| Crystal | Symmetry | Case | Method | Result |
|---|---|---|---|---|
| In2GaP3 | Imm2 | -2.4% uniaxial strain along [001], other dimensions held | PET-OMat-S (machine-learned potential) | lowest optical phonon at the zone centre (negative if imaginary) 65.01 cm⁻¹ |
| VSnTe4 | P2/m | - | rVV10 | lattice constant a 6.233 Å; lattice constant b 3.871 Å; lattice constant c 7.531 Å; density 6.242 g/cm³; mean distance to the nearest neighbour 2.789 Å; β of the conventional cell 95.31 ° |
| B1 TbAs | - | -0.5% uniaxial strain along [110] | PBEsol | density 8.149 g/cm³; mean distance to the nearest neighbour 2.876 Å; shortest distance from As to its first shell of neighbours 2.876 Å; longest distance from As to its first shell of neighbours 2.880 Å; mean transverse strain 0.135 % |
| Ru6GeSi2 | P-62m | - | MACE-MPA-0 (machine-learned potential) | shear modulus (Hill average) 86.95 GPa; Young's modulus (Hill average) 234.0 GPa; elastic constant C11 334.4 GPa; elastic constant C12 212.5 GPa; elastic constant C13 198.8 GPa; elastic constant C33 389.9 GPa |